Simulation summary

| crystal | symmetry | theory | volume [Å³/atom] |
|---|---|---|---|
| HfMn3Pd12 | Im-3m | r2SCAN | 15.1 |
| triclinic Mg3 O9 Ru2 | #2 | r2SCAN | 11.4 |
| tetragonal Ga4 Sc4 Y5 | #87 | r2SCAN | 24.6 |
| tetragonal Au1 Rh2 Zr1 | #123 | PBEsol | 15.6 |